H-passivated Si(100)-2×1 with each dimer atom bonded to one H, reaction Si-H* + Ru(C6H6)(chd) → Si-Ru(chd)(C6H6·H)* (Ru(C6H6)(chd) = (benzene)(1,3-cyclohexadiene)ruthenium), cell footprint 1.18 nm²; rev-vdW-DF2//r2SCAN+rVV10 (remark: not checked against measurements); ΔE$_{rxn}$ (separated reactants → adsorbed products) -0.59 eV
Co(CO)(NO)* → Co(NO)* + CO* on Si-terminated CoSi$_2$(111); optB88-vdW//rev-vdW-DF2 (remark: this method puts whole depositions too far uphill); reaction energy at infinite separation of the adsorbed species -0.56 eV
hydroxylated α-Al2O3(0001), with 15.3 bridging OH per nm², reaction O-H* + (O)2AlMe* → (O)3Al* + CH4 (later ligand exchange; following O-H* + AlMe3 → O-AlMe2* + CH4 and then O-H* + O-AlMe2* → (O)2AlMe* + CH4; the grafted Al is bonded to one Al, two O and one OH of the surface), 1.37 nm² cell; r2SCAN+rVV10 (remark: not checked against measurements); E$_{rxn}$ to fully separated products 1.78 eV; ΔE$_r$ at the best site identified, products at infinite separation 1.40 eV
surface reaction CH$_3$CH(CH$_3$)CH$_2$C(CH$_3$)CH$_3$_ads → CH$_3$CH(CH$_3$)CHC(CH$_3$)CH$_3$_ads + H_ads on single-crystal Ru(10$\bar{1}$5); optB88-vdW//rev-vdW-DF2 (remark: not checked against measurements); reaction energy at infinite separation of the adsorbed species -0.63 eV
the reaction CH3C(O)2CHC(CH3)O* → CH3C(CH)O* + CH3C(O)O* on Co(0001); rev-vdW-DF2 (remark: not checked against measurements); reaction energy at infinite separation of the adsorbed species -0.65 eV
reaction Me-amd* → CH3CNCH3* + CH3N* on Al-terminated θ-CuAl2(001), Me-amd: N,N'-dimethylacetamidinate; r2SCAN+rVV10//rev-vdW-DF2 (remark: not checked against measurements); reaction energy at infinite separation of the adsorbed species -0.67 eV
MoO(OH)Br$_2$* + H* → MoOBr$_2$* + H$_2$O* on the Si-terminated (10$\bar{1}$1) surface of hexagonal MoSi$_2$; RPBE//rev-vdW-DF2 (remark: this method puts whole depositions too far uphill); reaction energy at infinite separation of the adsorbed species 0.16 eV
reaction Cu(dmap)* → Cu(CH3N(CH3)CH2C(CH3)O)* + H* on Cu(111), dmap: 1-dimethylamino-2-propoxide; r2SCAN+rVV10//rev-vdW-DF2 (remark: this method puts whole depositions too far uphill); reaction energy at infinite separation of the adsorbed species 0.46 eV
Me-amd* + SiI$_3$* formation from SiI$_3$N(C(CH$_3$)(NCH$_3$))(CH$_3$)* on (110)-oriented, Ru/Si-terminated RuSi in its CsCl-type phase, Me-amd: N,N'-dimethylacetamidinate; optB88-vdW//rev-vdW-DF2 (remark: not checked against measurements; a lower, chelated state may have been missed); reaction energy at infinite separation of the adsorbed species -1.87 eV
the reaction SiI3CH3* → SiI2CH3* + I* on Si-terminated NbSi2(10-12); optB88-vdW//rev-vdW-DF2 (remark: not checked against measurements; an adsorbed state has a lower form, perhaps behind a barrier); reaction energy at infinite separation of the adsorbed species -1.36 eV
the reaction TiBr* → Ti* + Br* on Si-terminated C49-TiSi2(021) (axes a < c < b); RPBE//rev-vdW-DF2 (remark: this method puts whole depositions too far uphill); reaction energy at infinite separation of the adsorbed species 0.83 eV
splitting of chemisorbed Al(C$_2$H$_5$)$_2$F into adsorbed Al(C$_2$H$_5$)$_2$ and a fluorine adatom on Al-terminated Al$_3$Ta(110); rev-vdW-DF2 (remark: this method puts whole depositions too far uphill); reaction energy at infinite separation of the adsorbed species 0.65 eV
RhCl(PF$_3$)(a) → RhCl(a) + PF$_3$(a) on iodine-precovered rhodium (111) at 4.0 I nm⁻², 1.01 nm² of surface per periodic cell; rev-vdW-DF2 (remark: this method puts whole depositions too far uphill); reaction energy at infinite separation of the adsorbed species -0.17 eV
amorphous SiO$_2$ with a surface Si-CH$_3$ density of 4.1 nm⁻², etch step (*O)3Si(CH3) + HCl(g) → (*O)2SiCl(CH3) + *OH (HCl breaking the Si-O back bond), initial d(Si-O) = 1.62, 1.64, 1.67 Å and d(Si-C) = 1.85 Å at the reacting Si, 1.62 Å bond broken, cell area 1.45 nm²; HSE06-D3(BJ)//r2SCAN+rVV10 (remark: not checked against measurements; may include the release of crowding strain; one patch of a glass that a learned potential made; one site of one small amorphous model); ΔE$_{rxn}$ from isolated reactants to product 0.60 eV
surface reaction Ti(NH)I$_2$(ads) → Ti(HI)NI(ads) on TiN(100) with N/Ti termination; RPBE//rev-vdW-DF2 (remark: this method puts whole depositions too far uphill); reaction energy at infinite separation of the adsorbed species 2.44 eV
the reaction MoO(CH3)Cl* → Mo(CH3)Cl* + O* on Mo(110); r2SCAN+rVV10//rev-vdW-DF2 (remark: this method puts whole depositions too far uphill); reaction energy at infinite separation of the adsorbed species -0.73 eV
CH$_3$CC* → CH$_2$CC* + H* on Al/Rh-terminated RhAl(110); r2SCAN+rVV10//rev-vdW-DF2 (remark: not checked against measurements); reaction energy at infinite separation of the adsorbed species 0.40 eV
a-TiO$_2$ with an OH site density of 4.1 sites/nm², reaction O-H* + MoF6 → O-MoF5* + HF (with that O pulled off the surface in the product's settled form), cell footprint 1.46 nm²; rev-vdW-DF2//r2SCAN+rVV10 (remark: not checked against measurements; one patch of a glass that a learned potential made); ΔE$_{rxn}$ (separated reactants → adsorbed products) -0.12 eV; net reaction energy with reactants and products at infinite separation 0.22 eV; reaction energy between isolated reactants and isolated products, surface annealed -0.58 eV; energy of desorption of the volatile product 0.35 eV
surface reaction CH$_3$N(CH)CH$_2$_ads → CH$_3$N(C)CH$_2$_ads + H_ads on single-crystal Ir(111); RPBE//rev-vdW-DF2 (remark: not checked against measurements); reaction energy at infinite separation of the adsorbed species 0.06 eV
CH$_3$C(N)NCH(CH$_2$)CH$_2$* → CH$_3$C(N)NCH(CH)CH$_2$* + H* on Al/Co-terminated CoAl(110); rev-vdW-DF2 (remark: not checked against measurements); reaction energy at infinite separation of the adsorbed species -0.13 eV
otherwise H-covered Si(001)-2×1, reaction BCl3(g) → BCl2* + Cl* (dissociative adsorption) at the two atoms of one dimer (bare Ge and bare Ge), 2.36 nm² cell; ωB97M-V//r2SCAN+rVV10 (remark: not checked against measurements); energy of reaction, from isolated reactants to product -1.76 eV
the reaction Ta(NH2)Cp(CO)* → TaCp(CO)* + NH2* on N-terminated ε-TaN(10-11); RPBE//rev-vdW-DF2 (remark: this method puts whole depositions too far uphill); reaction energy at infinite separation of the adsorbed species -0.66 eV
amidinate ligand transfer to the Al/Ir-terminated IrAl(110) surface (AlH(Me-amd)* → AlH* + Me-amd*), Me-amd: N,N'-dimethylacetamidinate; optB88-vdW//rev-vdW-DF2 (remark: this method puts whole depositions too far uphill; a bond is so stretched that an adsorbate may be little more than its pieces); reaction energy at infinite separation of the adsorbed species 1.04 eV
CH$_3$N(CH$_2$)CH$_2$CH(CH$_3$)O* + O* -> CH$_3$N(CH)CH$_2$CH(CH$_3$)O* + OH* on Ni (111); optB88-vdW//rev-vdW-DF2 (remark: not checked against measurements); reaction energy at infinite separation of the adsorbed species 0.21 eV
clean Si(001) 2×1, reaction P (adatom) + Si (top layer) → P (top layer) + Si (adatom) (an adatom's exchange into the top layer), cell cross-section 2.36 nm² parallel to the surface; HSE06-D3(BJ)//r2SCAN+rVV10 (remark: not checked against measurements; a bare dimer is flat rather than buckled in some state; the path was followed in a higher electronic state); energy change of the reaction 0.42 eV
reaction SiH$_3$SiH$_2$SiH$_2$* → SiH$_3$SiH$_2$* + SiH$_2$* on Si-terminated MnP-type RhSi(011) (axes b < a < c); r2SCAN+rVV10//rev-vdW-DF2 (remark: not checked against measurements; an adsorbate has partly split); reaction energy at infinite separation of the adsorbed species -0.70 eV
reaction CH3CH* → CH2CH* + H* on Si-terminated ZrSi2(021) (axes c < a < b); rev-vdW-DF2 (remark: not checked against measurements); reaction energy at infinite separation of the adsorbed species -0.39 eV
the reaction COOH* → CO* + OH* on Al-terminated Al3Ti(110); RPBE//rev-vdW-DF2 (remark: not checked against measurements); reaction energy at infinite separation of the adsorbed species -1.05 eV
bare W(110), reaction HfCp(NMe2)3 → C11H22HfN3* + H* (by C-H scission; HfCp(NMe2)3 = (cyclopentadienyl)tris(dimethylamido)hafnium) at a full inhibitor layer of CF3COOH (bound by CF3COOH → C2OF3* + O* + ½ H2; 3.4 per nm²), 1.48 nm² cell; r2SCAN+rVV10 (remark: not checked against measurements; a product has no bond to the surface, and might desorb); ΔE$_{rxn}$ (separated reactants → adsorbed products) -1.95 eV
Al(CH$_3$)ClI* → AlClI* + CH$_3$* on the Al-terminated γ-TiAl (110) surface; optB88-vdW//rev-vdW-DF2 (remark: this method puts whole depositions too far uphill); reaction energy at infinite separation of the adsorbed species 0.26 eV